DFT results

| compound | case | theory | remark | ΔE_uptake of the ligand [eV] |
|---|---|---|---|---|
| bixbyite-structure In₂O₃(111) fluorinated to 3.4 F per nm² | reaction In(OH)* + F* + H2O(g) → In(OH)2* + HF(g) at a top In atom (originally bonded to 3 O and 3 F), 1.78 nm² surface cell | HSE06-D3(BJ)//r2SCAN+rVV10 | not checked against measurements | 0.16 |